Simulation summary

hexagonal trilithium phosphide by r2SCAN+rVV10 → theoretical density 1.48 g/cm^3, energy relative to the most stable decomposition products -111 meV/atom, cohesive energy E$_c$ 2.89 eV/atom [lab value: density 1.43 g/cm³ (hexagonal)]
LaGaSe2 (R-3m) by DFT (r2SCAN) → theoretical density 5.12 g/cm^3, energy relative to the most stable decomposition products 194 meV/atom, cohesive energy E$_c$ 4.40 eV/atom
hexagonal NaMgBi (P6$_3$mc) by r2SCAN+rVV10 → theoretical density 5.16 g/cm^3, energy relative to the most stable decomposition products 35 meV/atom, cohesive energy E$_c$ 2.32 eV/atom
cristobalite-type boron arsenate (I$\bar{4}$) by DFT (r2SCAN) → theoretical density 3.63 g/cm^3, energy relative to the most stable decomposition products -60 meV/atom, cohesive energy E$_c$ 5.23 eV/atom [lab value: density 3.64 g/cm³]
monoclinic calcium tantalum oxynitride (Cc) by DFT (r2SCAN) → theoretical density 7.32 g/cm^3, cohesive energy E$_c$ 6.71 eV/atom
monoclinic metaboric acid (C2) by r2SCAN+D4 → theoretical density 2.66 g/cm^3, energy relative to the most stable decomposition products 42 meV/atom [lab value: HBO2 (phase not stated): density 2.486 g/cm³]
rhombohedral LiFe$_2$NbO$_6$ (R3) by r2SCAN+U → theoretical density 4.84 g/cm^3, energy relative to the most stable decomposition products 60 meV/atom
orthorhombic Ta$_2$W$_5$Ru (Fmmm) by DFT-PBE → theoretical density 17.61 g/cm^3, energy relative to the most stable decomposition products 63 meV/atom, cohesive energy E$_c$ 8.20 eV/atom, DOS at the Fermi level 0.63 per eV per atom